Simulation summary

With SCAN, we obtain for MgIrRhAl in F-43m (+3% biaxial strain in the (001) plane, other dimensions held) a density of states within about 0.2 eV of the Fermi level of 0.257 states/eV per atom, a mean Fermi velocity of 9.773 10⁵ m/s, an energy relative to the unstrained cell of 33.91 meV/atom and a mean in-plane stress, positive in tension of 12.74 GPa.
Calculations on PtGa in Pm-3m with r²SCAN yield a density of states within about 0.2 eV of the Fermi level of 0.362 states/eV per atom and a mean Fermi velocity of 8.665 10⁵ m/s.
With TPSS, we obtain for YZn2O6 in P-31m (on the lattice of YMn2O6) (remark: doubtful: the cells may be in different spin or electronic states, so their differences needn't come from the stated change) a density of states within about 0.2 eV of the Fermi level of 1.236 states/eV per atom.
With HSE06, we obtain for Ni4Pd3 in I4/mmm (on the lattice of Ni4Ag3) a density of states within about 0.2 eV of the Fermi level of 0.405 states/eV per atom, a spin polarisation near the Fermi level of -46.77 % and a largest spin moment on one atom of 1.096 μB.
With r²SCAN, we obtain for Co7Ni2Cu in P3m1 (-2.4% uniaxial strain along [0001]) a density of states within about 0.2 eV of the Fermi level of 0.678 states/eV per atom, a spin polarisation near the Fermi level of -61.44 %, a largest spin moment on one atom of 1.864 μB, an energy relative to the unstrained cell of 7.096 meV/atom and a uniaxial stress, positive in tension of -8.649 GPa.
Calculations on ordered Sn1.5Si0.5C in P1 (at 5 GPa) with r²SCAN yield a density of states within about 0.2 eV of the Fermi level of 0.110 states/eV per atom.
With PBEsol, we obtain for Ru2NiPtSi2 in P4/mmm a density of states within about 0.2 eV of the Fermi level of 0.823 states/eV per atom, a shear modulus (Hill average) of 101.7 GPa, a Young's modulus (Hill average) of 268.1 GPa, an elastic constant C11 of 356.6 GPa, an elastic constant C12 of 176.8 GPa and an elastic constant C13 of 191.6 GPa.
Calculations on ZrPd in P4/nmm with rev-vdW-DF2 yield a density of states within about 0.2 eV of the Fermi level of 0.844 states/eV per atom and a mean Fermi velocity of 2.973 10⁵ m/s.
With HSE06, we obtain for MgPd5Zn2 in I4/mmm a density of states within about 0.2 eV of the Fermi level of 0.160 states/eV per atom.
Calculations on Ir3PtNi2 in P3m1 with HSE06 yield a density of states within about 0.2 eV of the Fermi level of 0.509 states/eV per atom, a spin polarisation near the Fermi level of 6.69 % and a largest spin moment on one atom of 1.324 μB.
With r²SCAN+SOC, we obtain for CuTa2W5 in Pm (on the lattice of TiTa2W5) a density of states within about 0.2 eV of the Fermi level of 0.564 states/eV per atom.
With r²SCAN, we obtain for V5CuOs4 in P4/mmm a density of states within about 0.2 eV of the Fermi level of 1.205 states/eV per atom, a shear modulus (Hill average) of 104.3 GPa, a Young's modulus (Hill average) of 278.0 GPa, an elastic constant C11 of 397.8 GPa, an elastic constant C12 of 219.2 GPa and an elastic constant C13 of 237.4 GPa.
With BEEF-vdW, we obtain for Mo2Co in I4/mcm (-1.5% uniaxial strain along [110]) a density of states within about 0.2 eV of the Fermi level of 1.134 states/eV per atom.
With LDA, we obtain for NbV4Au5 in P4/mmm a density of states within about 0.2 eV of the Fermi level of 1.201 states/eV per atom.
Calculations on RuI3 in R-3 with vdW-DF-cx yield a density of states within about 0.2 eV of the Fermi level of 1.215 states/eV per atom.
Calculations on Pd2AuAgSn4 in P-3m1 with LAK yield a density of states within about 0.2 eV of the Fermi level of 0.347 states/eV per atom.
With HSE06, we obtain for Rh5Cu2 in Immm (-2.4% uniaxial strain along [001]) a density of states within about 0.2 eV of the Fermi level of 0.791 states/eV per atom, an energy relative to the unstrained cell of 6.968 meV/atom and a uniaxial stress, positive in tension of -7.261 GPa.
With TM, we obtain for SbSO in I4/mmm a density of states within about 0.2 eV of the Fermi level of 0.102 states/eV per atom.
Calculations on Eu2Zn2GeSn in P-6m2 with PBEsol+SOC yield a density of states within about 0.2 eV of the Fermi level of 1.505 states/eV per atom, a largest spin moment on one atom of 6.498 μB and a largest orbital moment on one atom, in size of 0.384 μB.
With LDA, we obtain for MnCo in Pm-3m (+3% uniaxial strain along [001]) a density of states within about 0.2 eV of the Fermi level of 1.063 states/eV per atom, a mean Fermi velocity of 2.828 10⁵ m/s, a spin polarisation near the Fermi level of 74.03 %, a largest spin moment on one atom of 2.504 μB, a magnetocrystalline anisotropy (positive for an easy axis) of 0.031 meV/atom and a magnetocrystalline anisotropy per volume (positive for an easy axis) of 0.460 MJ/m³.
With HSE06, we obtain for YGa in Cmcm (+1% uniaxial strain along [100]) a density of states within about 0.2 eV of the Fermi level of 0.621 states/eV per atom, a mean Fermi velocity of 3.349 10⁵ m/s, an energy relative to the unstrained cell of 0.701 meV/atom and a uniaxial stress, positive in tension of 0.894 GPa.
Calculations on Nb2C in P-3m1 (+0.75% biaxial strain in the (10-10) plane) with LAK yield a density of states within about 0.2 eV of the Fermi level of 0.281 states/eV per atom and a mean Fermi velocity of 3.727 10⁵ m/s.
In the lab, CoPd3 (phase not stated) shows an ordered moment of 2 μB (for Co, neutron diffraction). With PBEsol, we obtain for CoPd3 in R-3m a density of states within about 0.2 eV of the Fermi level of 1.081 states/eV per atom, a mean Fermi velocity of 3.520 10⁵ m/s, a spin polarisation near the Fermi level of -49.53 %, a largest spin moment on one atom of 2.010 μB and an orbital moment of the most magnetic element of 0.114 μB.
Calculations on a two-dimensional (2D) nanosheet of ordered Hf0.75Ti0.25Te2 with rVV10 yield a density of states within about 0.2 eV of the Fermi level of 0.323 states/eV per atom.